DFT results

We ran r2SCAN on CrFeP [P-62m, hexagonal] and found that its energy of formation is -0.46 eV/atom. We ran r2SCAN+rVV10 on Ti2AuZnSb3 [P4/mbm, tetragonal] and found that its net moment is 0.00 μB/atom. When the (310) surface plane of MnSnO4 [I41md, tetragonal] is calculated with r2SCAN+U, the surface energy is 1.33 J/m2. We ran r2SCAN+U on CuFeRh2O5 [P-6m2, hexagonal] and found that its gain of the lowest order found, collinear or not, over the try's own is 19.2 meV per magnetic atom, its gain of a non-collinear order with the crystal held is 23.8 meV per magnetic atom, its angle between the nearest spins that lie on no one line is 120 °, its gain of a non-collinear order over the lowest collinear one is 19.2 meV per magnetic atom, its gain of a non-coplanar order over the lowest flat or collinear one is 0.0 meV per magnetic atom and its magnetisation with spins free to turn is 0.00 T. We ran r2SCAN on Mg2NF [R-3m, rhombohedral] and found that its relative energy of the chalcopyrite form is 120 meV per atom. We ran r2SCAN+rVV10 on Ni4AlPSe4 [P-3m1, trigonal] (no spin) and found that its volume is 17.1 Å³/atom. We ran r2SCAN+U on Cs2NiCoO4 [C2] and found that its density is 5.13 g/cm³ and its energy above competing phases is 107 meV/atom. When the (001) surface plane of jarandolite (CaB3O4(OH)3) is calculated with r2SCAN, the surface energy is 0.61 J/m2. We ran the RPA on formation and cohesion (on r2SCAN's orbitals) on MgF2 [Pbcn] and found that its cohesive energy by the RPA is 4.76 eV per atom and its formation energy by the RPA is -3.82 eV per atom. In experiments on MgF2 (P42/mnm), the cohesive energy is 1471 kJ/mol, or 5.082 eV per atom (atomization energy of the solid, per formula unit) and the formation enthalpy is -263.5 kcal/mol (single crystal, 298 K). We ran r2SCAN on the (010) surface of Ti2TaO2N3 [Cmcm] and found that its ionization energy is 6.28 eV. When PbGe2O6 [P-31m, trigonal] is calculated with r2SCAN, the bulk modulus is 189 GPa. When Cr4Si3 [C2/m, monoclinic] is calculated with r2SCAN (remark: the magnetic order is undecided), the net moment is 0.04 μB/atom. We ran r2SCAN on YCu2Si [P21/m, monoclinic] and found that its volume is 16.8 Å³/atom. We ran PBEsol on the (01-13) surface of Nb4Mn6NiBe [P-3m1] (no spin) and found that its surface energy is 3.25 J/m2. We ran r2SCAN on RuIrO3 [P-1, triclinic] and found that its energy of formation is -0.93 eV/atom. When NaLa2Os3O11 [Pn-3, cubic] is calculated with r2SCAN, the energy of formation is -1.99 eV/atom.